{"formula": "ordered In0.125Ga0.875Se", "sg": "P3m1, trigonal", "xc": "PBE+D3(BJ)", "conduction-band effective mass [m_e]": 0.10}
{"formula": "ordered Mg0.25Zn0.75S0.5Se0.5", "sg": "P3m1, trigonal", "xc": "GGA-PBEsol", "conduction-band effective mass [m_e]": 0.15}
{"formula": "CoPtSSe", "sg": "P-6m2, hexagonal", "xc": "GGA-PBE", "remark": "not the ground state; doubtful", "magnetic moment per atom [μ_B/atom]": 0.26}
{"formula": "ordered Cd0.5Zn0.5WO4", "sg": "P2, monoclinic", "xc": "GGA-PBEsol", "remark": "doubtful: it includes the strain energy of another functional's geometry", "E_f [eV per atom]": -2.10}
{"formula": "RhPt", "sg": "P4/mmm, tetragonal", "case": "-1.6% biaxial strain in the (110) plane", "xc": "CHGNet 0.3.0 (machine-learned potential)", "strain energy per atom [meV per atom]": 3.505, "direction-averaged in-plane stress σip (positive for tension) [GPa]": -2.366}
{"formula": "In3GaO6", "sg": "R32", "xc": "GGA-PBEsol", "E_f [eV per atom]": -1.72}
{"formula": "LiInTe2", "sg": "I4/mcm, tetragonal", "xc": "GW (G₀W₀@PBE)", "theoretical minimum vertical band gap [eV]": 1.217, "lab value": "LiInTe2 (chalcopyrite, I-42d): band gap = 1.46 eV"}
{"formula": "W3TiSi5", "sg": "Cm", "xc": "MACE-MPA-0 (machine-learned potential)", "mean atomic volume [Å^3/atom]": 14.3}